First-principles data

Calculations on interstitial H in BaPbF6 [R-3] (in the growth that favours it most) with r2SCAN with HSE06 band edges yield an E$_{form}$ (E$_F$ at midgap) of 0.15 eV.